Calculated properties

| compound | symmetry | case | theory | lowest optical phonon at the zone centre (negative if imaginary) [cm⁻¹] |
|---|---|---|---|---|
| BPS4 | I222 | +3.6% biaxial strain in the (001) plane | PBEsol+D3(BJ) | 95.77 |